We ran PBE+D3(BJ) on monoclinic ReS6W2 [No. 8] and found that its N(E) within ~0.2 eV of EF is 0.454 states/eV per atom.
When the (110) surface of W [Im-3m] (20.1 Å film) is calculated with DFT (PBEsol), the N(E) within ~0.2 eV of EF is 0.578 states/eV per atom.
When beta-MnO2 is calculated with DFT (PBEsol) (remark: not the ground state; doubtful), the N(E) within ~0.2 eV of EF is 0.213 states/eV per atom and the spin polarization P close to the Fermi level is 34.46 %.
We ran DFT (PBE) on a (100)-oriented tetragonal Co2Si2Zr surface [No. 139] (3.7 Å thick) and found that its N(E) within ~0.2 eV of EF is 0.897 states/eV per atom.
When a (110)-oriented tetragonal LiO2Ti surface [No. 123] (8.4 Å thick) is calculated with DFT (PBEsol), the N(E) within ~0.2 eV of EF is 0.257 states/eV per atom.
We ran DFT (PBE) on cubic AlLuNiRe [No. 216] and found that its N(E) within ~0.2 eV of EF is 0.827 states/eV per atom and its Fermi velocity averaged over the Fermi surface is 3.914 10⁵ m/s.
We ran DFT (PBE) on a (001)-oriented face-centered cubic Ir surface (9.7 Å thick) and found that its N(E) within ~0.2 eV of EF is 1.080 states/eV per atom.
When a (111)-oriented cubic Mn surface [No. 225] (18.2 Å thick) is calculated with DFT (PBEsol) (remark: doubtful), the N(E) within ~0.2 eV of EF is 1.383 states/eV per atom.
When the (010) surface of Ti2CoCu [P21/m] (9.0 Å film) is calculated with DFT (PBEsol), the N(E) within ~0.2 eV of EF is 0.983 states/eV per atom.
When a (010)-oriented monoclinic HfN3Zr2 surface [No. 12] (4.8 Å thick) is calculated with DFT (r2SCAN), the N(E) within ~0.2 eV of EF is 0.611 states/eV per atom.
When the (010) surface of Ti3SeS2 [Cm] (8.2 Å film) is calculated with RPBE, the N(E) within ~0.2 eV of EF is 0.795 states/eV per atom.
When a 2D slab of monoclinic NbS8W3 [No. 8] (thickness of 2 layers) is calculated with PBE+D3(BJ), the N(E) within ~0.2 eV of EF is 0.324 states/eV per atom.
When a (001)-oriented rock-salt CTa surface [No. 225] (4.4 Å thick) is calculated with DFT (PBEsol), the N(E) within ~0.2 eV of EF is 0.351 states/eV per atom.
When a (11-20)-oriented hexagonal Bi2Tl surface [No. 191] (11.5 Å thick) is calculated with DFT (PBE) (remark: doubtful), the N(E) within ~0.2 eV of EF is 0.459 states/eV per atom.
When a (100)-oriented film of IrO2 (~11 Å thick, outermost O replaced by Se) is calculated with DFT (PBEsol), the N(E) within ~0.2 eV of EF is 0.678 states/eV per atom.
We ran DFT (r2SCAN) on a (010)-oriented orthorhombic P2W surface (16.7 Å thick) and found that its N(E) within ~0.2 eV of EF is 0.276 states/eV per atom.